[RPBE] Al self-diffusion along the Σ19 (331)[1-10] symmetric tilt grain boundary in fcc Al (remark: the same calculation in r2SCAN missed its lab check): formation energy of the Al vacancy = 0.51 eV, formation energy of the Al self-interstitial = 0.37 eV